{"compound": "Ag2In", "space_group": "P63/mmc", "method": "PBEsol", "a-axis lattice constant [angstrom]": 4.721, "c lattice constant [angstrom]": 5.733, "crystal density [g/cm3]": 9.922, "mean nearest-neighbour distance [angstrom]": 2.772}
{"compound": "ordered SnS₁.₅Te₀.₅", "space_group": "P3m1, No. 156", "system": "(0001) in-plane biaxial strain of +2.4%", "method": "PBE+D3(BJ)", "a-axis lattice constant [angstrom]": 3.837, "c lattice constant [angstrom]": 23.71, "crystal density [g/cm3]": 5.068, "mean nearest-neighbour distance [angstrom]": 2.683, "distance from tin to the closest atom in its first coordination shell [angstrom]": 2.625, "first-shell Sn bond distance (max.) [angstrom]": 2.926}
{"compound": "C₃CrTa₂", "space_group": "Immm, No. 71", "system": "(001) in-plane biaxial strain of -2%", "method": "PBEsol", "a-axis lattice constant [angstrom]": 3.035, "lattice parameter b [angstrom]": 4.283, "c lattice constant [angstrom]": 9.292, "crystal density [g/cm3]": 12.37, "mean nearest-neighbour distance [angstrom]": 2.136, "distance from tantalum to the closest atom in its first coordination shell [angstrom]": 2.142}
{"compound": "ordered TiSi₀.₆₂₅Ge₀.₃₇₅", "space_group": "P2/m, No. 10", "system": "(001) in-plane biaxial strain of +3%", "method": "PBEsol", "a-axis lattice constant [angstrom]": 4.455, "lattice parameter b [angstrom]": 3.724, "c lattice constant [angstrom]": 14.67, "crystal density [g/cm3]": 5.085, "mean nearest-neighbour distance [angstrom]": 2.603, "distance from titanium to the closest atom in its first coordination shell [angstrom]": 2.580}
{"compound": "In₂Pt₈Te", "space_group": "P4/mmm, No. 123", "system": "(001) in-plane biaxial strain of -4.5%", "method": "PBEsol", "a-axis lattice constant [angstrom]": 3.831, "c lattice constant [angstrom]": 12.26, "crystal density [g/cm3]": 17.69, "mean nearest-neighbour distance [angstrom]": 2.710, "distance from platinum to the closest atom in its first coordination shell [angstrom]": 2.709, "first-shell Pt bond distance (max.) [angstrom]": 2.858}
{"compound": "Al₂GaNi₂Pb₅", "space_group": "Imm2, No. 44", "method": "PBE", "a-axis lattice constant [angstrom]": 3.465, "lattice parameter b [angstrom]": 21.90, "c lattice constant [angstrom]": 6.450}
{"compound": "NiAs-type CrSb", "method": "PBE", "a-axis lattice constant [angstrom]": 4.016, "c lattice constant [angstrom]": 5.860, "crystal density [g/cm3]": 7.051, "mean nearest-neighbour distance [angstrom]": 2.743, "expt.": "a = 4.12, c = 5.48 Å (NiAs type (B8)), density = 7.08 g/cm³ (hexagonal)"}
{"compound": "ordered Sn₀.₅Si₀.₅O₂", "space_group": "C2, No. 5", "system": "P = 4 GPa", "method": "PBEsol", "a-axis lattice constant [angstrom]": 4.853, "lattice parameter b [angstrom]": 9.072, "c lattice constant [angstrom]": 8.237, "crystal density [g/cm3]": 3.866, "mean nearest-neighbour distance [angstrom]": 1.699}
{"compound": "Ge₂K₂MnO₆", "space_group": "C222₁, No. 20", "method": "PBE+U", "a-axis lattice constant [angstrom]": 6.564, "lattice parameter b [angstrom]": 10.27, "c lattice constant [angstrom]": 11.03}
{"compound": "Y2RhZn", "space_group": "P4/mmm", "system": "-3% biaxial strain in the (001) plane", "method": "PBE", "a-axis lattice constant [angstrom]": 3.401, "c lattice constant [angstrom]": 7.266, "crystal density [g/cm3]": 6.839, "mean nearest-neighbour distance [angstrom]": 2.987, "distance from yttrium to the closest atom in its first coordination shell [angstrom]": 2.960, "first-shell Y bond distance (max.) [angstrom]": 3.813}
{"compound": "As₂Ga₃InSb₂", "space_group": "P3m1, No. 156", "system": "(0001) in-plane biaxial strain of +0.8%", "method": "PBE", "a-axis lattice constant [angstrom]": 4.325, "c lattice constant [angstrom]": 14.19, "crystal density [g/cm3]": 5.180, "mean nearest-neighbour distance [angstrom]": 2.608, "distance from gallium to the closest atom in its first coordination shell [angstrom]": 2.513, "first-shell Ga bond distance (max.) [angstrom]": 2.705}
{"compound": "Cu₅In₃O₄", "space_group": "Pm, No. 6", "method": "PBE", "a-axis lattice constant [angstrom]": 5.058, "lattice parameter b [angstrom]": 6.838, "c lattice constant [angstrom]": 6.226, "crystal density [g/cm3]": 5.731, "mean nearest-neighbour distance [angstrom]": 1.954, "conventional-cell β [deg]": 102.3}